First-principles data

With r2SCAN+rVV10, we obtain for the reaction C5H7O2* + H2O → Hacac + OH* at a full inhibitor layer of acetylacetone (enol) (bound by Hacac → C5H7O2* + ½ H2; 3.3 per nm²) on clean (110) surface of molybdenum (1.54 nm² cell) (remark: this method missed its lab check on layers' densities and losses; a higher saddle may lie on the way; includes a rearrangement of the surface; the reference surface relaxed to a lower form) an activation barrier (from the adsorbed state) of 0.62 eV.

Calculations on CH3Cl adsorbed on Si/Ti-terminated Ti5Si3(0001) with detailed balance with unit sticking on rev-vdW-DF2 (remark: this method missed its lab check on binding energies; the program warned about an electronic state; some starts fell apart, so it may be short-lived) yield a log10 of the desorption rate constant in s⁻¹ (200 °C) of 7.7, a log10 of the desorption rate constant in s⁻¹ (300 °C) of 9.0 and a log10 of the desorption rate constant in s⁻¹ (400 °C) of 9.8.

Calculations on C in an interstitial position in beta-MoSi₂ (#180) with DFT (r2SCAN) yield a distance from the C atom to its nearest neighbour, Si (charge 0) of 1.73 Å and a distance from the C atom to its nearest neighbour, Si (charge -2) of 1.79 Å.

With scalar-relativistic PBE0, we obtain for an isolated system of one neutral oxygen atom and one neutral zinc atom (lowest electronic state found, relative to the separate atoms) (remark: not checked against measurements) an interaction energy (0.9 Å apart) of 50.71 eV, an interaction energy (1 Å apart) of 29.42 eV, an interaction energy (1.1 Å apart) of 16.23 eV, an interaction energy (1.2 Å apart) of 8.201 eV, an interaction energy (1.3 Å apart) of 3.472 eV and an interaction energy (1.4 Å apart) of 0.822 eV.

Calculations on a freestanding anatase (I41/amd) TiO₂ (001) slab with 8 cation layers (bare) with r2SCAN+rVV10 (remark: not checked against measurements) yield a spacing between cation layers 1 and 2 (counted from the surface, mean of both faces) of 2.318 Å, a spacing between cation layers 2 and 3 (counted from the surface, mean of both faces) of 2.392 Å, a spacing between cation layers 3 and 4 (counted from the surface, mean of both faces) of 2.377 Å and a spacing between cation layers 4 and 5 (counted from the surface, mean of both faces) of 2.372 Å.

Calculations on P at a Si site of the [001] Σ5 (310) symmetric tilt grain boundary in C1 (CaF2-type) CoSi₂ (one solute atom per 0.89 nm²) with DFT (PBEsol) (remark: not checked against measurements) yield a segregation energy from a substitutional site in bulk CoSi2 (negative if bound) (most stable site) of -0.55 eV.

With binary-encounter-Bethe (BEB) theory on Hartree-Fock orbitals with an ωB97M-V threshold, we obtain for gaseous GeMe3(tBu) (name: (tert-butyl)trimethylgermane) (remark: not checked against measurements) an electron-impact ionization rate coefficient (Maxwellian electrons, kT = 2 eV) of 4.7e-16 m³/s, an electron-impact ionization rate coefficient (Maxwellian electrons, kT = 3 eV) of 4e-15 m³/s, an electron-impact ionization rate coefficient (Maxwellian electrons, kT = 5 eV) of 2.8e-14 m³/s and an electron-impact ionization rate coefficient (Maxwellian electrons, kT = 10 eV) of 1.5e-13 m³/s.

Calculations on polar orthorhombic (Pca21) HfO2 with La on 6.25% of the cation sites and Nb on 6.25% of the cation sites ((001) film at -2% biaxial strain, one quasi-random Hf28La2Nb2O64 cell, single domain, axis 1 the long one and 3 along the polarization as counted from fluorite) with DFT (r2SCAN) (remark: not checked against measurements) yield an elastic constant C11 of 427 GPa, an elastic constant C22 of 411 GPa, an elastic constant C33 of 415 GPa, an elastic constant C23 of 155 GPa, an elastic constant C13 of 138 GPa and an elastic constant C12 of 187 GPa.

Calculations on C in an interstitial position in OsAl (#221) with RPBE (remark: not checked against measurements) yield a formation energy relative to that of C's most stable site (extreme Os-rich limit, where a native defect costs no energy) of 0.00 eV, a formation energy relative to that of C's most stable site (extreme Al-rich limit, where a native defect costs no energy) of 0.00 eV and a formation energy relative to that of C's most stable site (chemical potentials midway between their two extremes) of 0.00 eV.

Calculations on the gas-phase reaction SiH2I2 → SiI2 + H2 with ωB97M(2)//PBE0-D3(BJ) (remark: the same calculation in ωB97M-V missed its lab check) yield an activation enthalpy at 298 K (one step) of 271.4 kJ/mol.

With B2GP-PLYP-D3(BJ)//ωB97X-D3(BJ), we obtain for the gas-phase dissociative ionization e⁻ + HfPhCl3 → HfCl3⁺ + Ph + 2 e⁻ (remark: not checked against measurements) a thermochemical threshold energy at 0 K of 11.74 eV.

Calculations on the reaction [C4H9S]* + HfCpCl3 → Cl* + [C4H9S]Hf(C5H5)Cl2 (HfCpCl3 = trichloro(cyclopentadienyl)hafnium) at a full inhibitor layer of butanethiol (bound by BuSH → C4H9S* + ½ H2; 6.1 per nm²) on clean (111) surface of copper (1.48 nm² cell) with r2SCAN+rVV10 (remark: not checked against measurements; a surface atom is drawn up, over an unknown barrier; an inhibitor lifts off the surface, over an unknown barrier; from a constrained structure, not a true saddle) yield a transition-state energy (relative to the separated reactants) of 3.05 eV and an activation barrier (from the adsorbed state) of 3.42 eV.